Crystal, Space group, System, Method, Remark, Result
Se8Ti3Zr, -, "neutral V_Se defect (next to 2 Ti and 1 Zr) in a sheet, supercell size: 36 atoms", HSE06, doubtful, electron affinity χ 4.96 eV
half-Heusler BiNiSc, -, "(110) surface, 8.7 Å thin film", r²SCAN, -, mean NN distance 2.565 angstrom; slab thickness between the outermost nuclei 7.034 angstrom; smallest interatomic separation 2.415 angstrom
tetragonal CaNbRh, P4/nmm, "Ba_Ca defect, 1 out of 8", LDA, doubtful: it includes the strain energy of another functional's geometry, substitution energy E_sub 0.69 eV
orthorhombic MoO4Tl, Cmmm, -, PBEsol+DMFT, -, largest local d moment surviving at long times in the paramagnet 0.879 μ_B; maximum equal-time d-shell moment 1.659 μ_B